Formula & Space group & Case & Theory & Remark & Result \\
\hline
Cd3Se2Te & Imm2, orthorhombic & - & PBEsol & without LO-TO splitting & top zone-centre optical mode 187 1/cm \\
AgCu & R-3m, rhombohedral & with the lattice vectors of PtCu & r²SCAN+SOC & - & density of states within about 0.2 eV of the Fermi energy 0.264 states/eV per atom; average electron speed at the Fermi level 12.93 10⁵ m/s \\
Hf2Nb2CN3 & Pmmm, orthorhombic & - & PET-OMAD-S (machine-learned potential) & without LO-TO splitting & top zone-centre optical mode 650 1/cm \\
ScIr2Ga & Fm-3m, cubic & +2% (110) biaxial strain, out-of-plane dimension fixed & WC & - & density of states within about 0.2 eV of the Fermi energy 0.143 states/eV per atom \\
GeSi5C5Sn & P3m1 & - & MS2 & doubtful: it includes the strain energy of another functional's geometry & enthalpy of formation 0.23 eV per atom \\
TiP2O6F2 & P-3 & - & r²SCAN+D3(BJ) & - & calculated band gap Eg 3.62 eV \\
Lu3InS6 & R3, rhombohedral & - & r²SCAN & - & hole effective mass (harmonic mean over directions) 0.548 m0 \\
ScV3O4Cl4 & Fmm2 & - & r²SCAN+D3(BJ) & - & mass density 3.320 g/cm^3; nearest-neighbor distance averaged over all atoms 2.106 Å; unit-cell parameter a 6.702 Å; cell parameter along the b axis 7.581 Å; lattice parameter c 15.89 Å; average bond length from Sc to its 4 closest atoms 2.084 Å \\